First-principles data

crystal, space group, method, result
MgGeBi2, P3m1, r2SCAN+rVV10, average volume per atom 29.8 A^3/atom
Mn2NiCu, I4/mmm, r2SCAN, bulk modulus K 134 GPa